* La6BiAs3Te2 [P-1, triclinic], Te_{As} (q = 0) center (site 2 of 2), 36-atom host supercell, chemical potentials taken from the elemental phases: GGA-PBEsol E_form 0.0 eV
* rutile SnO2 [P42/mnm, tetragonal], Ge_{O} center, dopant: Ge, 6.25%: r²SCAN median energy of optical transitions 5.913 eV
* Ca3Y3AgS8 [R-3m, rhombohedral], Ag_{i} (q = 0) center, 30-atom host supercell, chemical potentials taken from the elemental phases: HSE (remark: doubtful: it includes the strain energy of another functional's geometry) E_form 0.2 eV
* Ag2Cd3HgAl2S8 [Pm, monoclinic]: GGA-PBEsol directional harmonic mean hole mass ⟨1/mh*⟩⁻¹ 0.351 m_e, ΔE_mix vs. Ama2 AgCd2AlS4 and Ama2 AgHg2AlS4 -1.288 meV per atom
* Pd8CuGe2 [Immm, orthorhombic], (001) surface, slab thickness = 5.7 Å: SOGGA (remark: doubtful: it includes the strain energy of another functional's geometry) surface energy 1.8 J m⁻²
* NaAgInGaTe4 [I-4]: BLYP (remark: doubtful: it includes the strain energy of another functional's geometry) ΔE_mix vs. I-42m NaAgIn2Te4 and I-42m NaAgGa2Te4 -1.405 meV per atom
* YAuOSe [Cmme], H substituting for O, 1 in 8: SevenNet-l3i5 (machine-learned potential) ΔE_sub 4.1 eV
* Ba2MgAu [R3m, rhombohedral], Pb_{Mg} center, site fraction 1/7: GAM near-Fermi-level density of states (DOS, window half-width ≈ 0.4 eV) 1.047 states/eV per atom